Simulation summary

Nd₃Cu₃Sb₄ (space group I4̄3d, No. 220) | DFT (r2SCAN) | me* (DOS) 0.38 m_0 | effective density of states for electrons at T = 300 K 6e+18 per cm³ | CB1–CB2 separation 0.00 eV | valence-band hole effective mass 0.84 m_0 | valence band DOS mass 3.7 m_0 | effective DOS Nv (T = 300 K) 1.8e+20 per cm³
C₁₂H₁₄CuF₃O₂ (space group P1̄, No. 2) | r²SCAN+rVV10 | me* (DOS) 5.7 m_0 | effective density of states for electrons at T = 300 K 3.4e+20 per cm³ | CB1–CB2 separation 0.48 eV | valence-band hole effective mass 11 m_0 | valence band DOS mass 7.1 m_0 | effective DOS Nv (T = 300 K) 4.8e+20 per cm³
tetragonal perovskite potassium manganese fluoride (space group I4/mcm, No. 140) | r²SCAN+U | me* (DOS) 0.52 m_0 | effective density of states for electrons at T = 300 K 9.5e+18 per cm³ | energy separation to the next conduction band of the same spin 1.51 eV | valence-band hole effective mass 11 m_0 | valence band DOS mass 28 m_0 | effective DOS Nv (T = 300 K) 3.7e+21 per cm³
Rb₂CrSnF₆ (space group C2/m, No. 12) | r²SCAN+U | me* (DOS) 4.6 m_0 | effective density of states for electrons at T = 300 K 2.5e+20 per cm³ | energy separation to the next conduction band of the same spin 0.37 eV | valence-band hole effective mass 5.3 m_0 | valence band DOS mass 6.0 m_0 | effective DOS Nv (T = 300 K) 3.7e+20 per cm³